- clean In0.5Ga0.5As(110) slab, C atom (bonded to 3 H and C; one of 2 alike) of intact adsorbed acetylacetone (enol), adsorption density 0.69 nm⁻²: r2SCAN+rVV10 (remark: the alloy is an ordered stand-in) d_min(C–H) 1.09 Å, longest C–H bond 1.10 Å, C–C bond length 1.48 Å, perpendicular height above the outermost heavy atom of the adsorbate-free substrate 2.5 Å
- amorphous Si3N4 slab with 4.3 F/nm² and 4.3 NH/nm² on its surface, C atom (bonded to 3 H and N; one of 8 alike) of intact adsorbed Hf(NMe2)4, adsorption density 0.86 nm⁻²: r2SCAN+rVV10 (remark: one small patch, and a learned potential made the glass; the surface is metastable, as it has a lower form) d_min(C–H) 1.09 Å, longest C–H bond 1.10 Å, C-N bond distance 1.45 Å, perpendicular height above the outermost heavy atom of the adsorbate-free substrate 2.3 Å
- hydroxylated monoclinic HfO2(-111) surface (2.3 terminal OH/nm², 2.3 bridging OH/nm²), C atom (in C9H23HfN3; bonded to 2 H, N and C; one of 2 alike) of the adsorbed product of the step O-Hf(NEtMe)3* + O → O-Hf(NEtMe)2(NMeCHMe)* + OH (earlier: Hf(NEtMe)4 binds at O-H and loses NEtMe as HNEtMe), adsorption density 0.76 nm⁻²: r2SCAN+rVV10 (remark: the product may have lower forms) d_min(C–H) 1.09 Å, longest C–H bond 1.10 Å, C-N bond distance 1.48 Å, C–C bond length 1.52 Å, perpendicular height above the outermost heavy atom of the adsorbate-free substrate 1.5 Å
- α-cristobalite SiO2(101) with 4.9 single silanols per nm², C atom (in a molecule with no bond to the surface; bonded to 3 H and N; one of 2 alike) of intact adsorbed SiH3(NMe2), coverage 0.61 per nm²: r2SCAN+rVV10 d_min(C–H) 1.09 Å, longest C–H bond 1.10 Å, C-N bond distance 1.47 Å, perpendicular height above the outermost heavy atom of the adsorbate-free substrate 1.7 Å
- clean CoSi2(111) with the surface stacking sequence Si/Co/Si, C atom (bonded to 3 H and N; one of 6 alike) of intact adsorbed HfCp(NMe2)3, adsorption density 0.91 nm⁻²: r2SCAN+rVV10 (remark: partly dissociated, with a bond stretched by over 18%) d_min(C–H) 1.09 Å, longest C–H bond 1.10 Å
- bare a-Al2O3, C atom (in C4H12NSi; bonded to 3 H and N; one of 2 alike) of reacted SiMe3(NMe2) (split into C4H12NSi (on Al and O) and CH3 (on Al)), adsorption density 0.90 nm⁻²: r2SCAN+rVV10 (remark: one small patch, and a learned potential made the glass; other products may be lower) d_min(C–H) 1.09 Å, longest C–H bond 1.10 Å, C-N bond distance 1.47 Å, perpendicular height above the outermost heavy atom of the adsorbate-free substrate 1.5 Å
- bare hexagonal La2O3(0001), C atom (bonded to 3 H and N; one of 8 alike) of intact adsorbed Hf(NMe2)4, coverage 0.83 per nm²: r2SCAN+rVV10 d_min(C–H) 1.09 Å, longest C–H bond 1.10 Å, C-N bond distance 1.45 Å, perpendicular height above the outermost heavy atom of the adsorbate-free substrate 2.7 Å
- hydroxylated monoclinic ZrO2(001), with 7.5 bridging OH per nm², C atom (in C6H16HfN2; bonded to 3 H and C; C-C 1.52 Å) of the adsorbed product of the step O-H* + O-Hf(NEtMe)3* → (O)2Hf(NEtMe)2* + HNEtMe (earlier: Hf(NEtMe)4 binds at O-H and loses NEtMe as HNEtMe), coverage 0.93 per nm²: r2SCAN+rVV10 (remark: the product may have lower forms) d_min(C–H) 1.09 Å, longest C–H bond 1.10 Å, perpendicular height above the outermost heavy atom of the adsorbate-free substrate 3.0 Å
- Si0.5Ge0.5(100), with OH on each dimer's Si and H on its Ge, on alternate sides of the row, C atom (in C6H18N3Ti; bonded to 3 H and N; one of 6 alike) of the adsorbed product of the step O-H* + Ti(NMe2)4 → O-Ti(NMe2)3* + HNMe2, coverage 0.82 per nm²: r2SCAN+rVV10 (remark: one random arrangement of the alloy; the product may have lower forms) d_min(C–H) 1.09 Å, longest C–H bond 1.10 Å, C-N bond distance 1.44 Å, perpendicular height above the outermost heavy atom of the adsorbate-free substrate 2.6 Å
- pristine tantalum (110) substrate, C atom (in C6H18N3Si; bonded to 3 H and N; 5.1 Å above the adsorbate-free surface's top heavy atom; one of 5 alike) of reacted SiH(NMe2)3 (split into C6H18N3Si (on Ta) and H (on Ta)), adsorption density 0.81 nm⁻²: r2SCAN+rVV10 (remark: other products may be lower) d_min(C–H) 1.09 Å, longest C–H bond 1.10 Å, C-N bond distance 1.45 Å
- bixbyite (Ia-3) Y2O3 with a hydroxylated (111) face carrying bridging OH at an areal density of 3.1 nm⁻², C atom (in C3H9Si; bonded to 3 H and Si; C-Si 1.87 Å; one of 2 alike) of reacted SiMe3Cl (split into C3H9Si (on O) and Cl (on Y)), adsorption density 0.52 nm⁻²: r2SCAN+rVV10 (remark: other products may be lower) d_min(C–H) 1.09 Å, longest C–H bond 1.10 Å, perpendicular height above the outermost heavy atom of the adsorbate-free substrate 2.3 Å
- pristine tungsten (110) substrate, C atom (bonded to 3 H and C; C-C 1.52 Å) of intact adsorbed AlEt3, adsorption density 0.88 nm⁻²: r2SCAN+rVV10 (remark: at best metastable, as a reacted form is lower) d_min(C–H) 1.09 Å, longest C–H bond 1.12 Å, perpendicular height above the outermost heavy atom of the adsorbate-free substrate 2.9 Å
- Ge(111) slab with every first-layer Ge singly terminated by H, C atom (in C6H18HfN3; bonded to 3 H and N; one of 6 alike) of the adsorbed product of the step Ge-H* + Hf(NMe2)4 → Ge-Hf(NMe2)3* + HNMe2, adsorption density 0.80 nm⁻²: r2SCAN+rVV10 (remark: the product may have lower forms) d_min(C–H) 1.09 Å, longest C–H bond 1.10 Å, C-N bond distance 1.44 Å, perpendicular height above the outermost heavy atom of the adsorbate-free substrate 4.3 Å
- pristine rhodium (111) substrate, C atom (bonded to 3 H and Pt, and to Rh of the surface) of intact adsorbed Pt(MeCp)Me3, adsorption density 1.01 nm⁻²: r2SCAN+rVV10 (remark: partly dissociated, with a bond stretched by over 18%) d_min(C–H) 1.09 Å, longest C–H bond 1.18 Å, C-Pt bond distance 2.14 Å, C–Rh bond length to the surface 2.29 Å, perpendicular height above the outermost heavy atom of the adsorbate-free substrate 2.4 Å
- clean AlN(10-10) slab, C atom (in C2H5; bonded to 2 H and C, and to Al of the surface) of reacted GaEt3 (split into C4H10Ga (on Al and N) and C2H5 (on Al)), adsorption density 1.08 nm⁻²: r2SCAN+rVV10 (remark: other products may be lower) d_min(C–H) 1.09 Å, longest C–H bond 1.10 Å, C–C bond length 1.53 Å, C–Al bond length to the surface 1.98 Å, perpendicular height above the outermost heavy atom of the adsorbate-free substrate 2.1 Å
- bare Mo(110), C atom (in C2H6Al; bonded to 3 H and Al, and to Mo of the surface) of the adsorbed product of the step AlHMe2 → AlMe2* + H*, coverage 0.89 per nm²: r2SCAN+rVV10 (remark: the product may have lower forms) d_min(C–H) 1.09 Å, longest C–H bond 1.12 Å, C-Al bond distance 2.09 Å, C–Mo bond length to the surface 2.40 Å, perpendicular height above the outermost heavy atom of the adsorbate-free substrate 2.6 Å